First-principles data

Task: estimate the DFT-r2SCAN result for a 2D sheet of GeSSe (in-plane uniaxial ε = -2.4%, ⊥ shortest lattice translation) (remark: doubtful).
Answer: E_vac − E_CBM 5.7 eV

Q: What does DFT-PBEsol give for a 2D sheet of NiCl2 (keeping the ZnCl2 lattice)?
A: The E_vac − E_CBM is 5.5 eV.

Q: What does DFT-PBEsol give for a 2D sheet of W2MoS5Se (uniaxial strain of +1% parallel to the shortest primitive vector, no Poisson relaxation) (remark: doubtful)?
A: The E_vac − E_CBM is 4.1 eV.

Task: estimate the DFT-PBEsol result for a 2D sheet of ordered Bi2S1.5Te1.5 (uniaxial strain of +3% in the sheet plane, transverse to the shortest primitive vector, no Poisson relaxation) (remark: doubtful).
Answer: E_vac − E_CBM 4.6 eV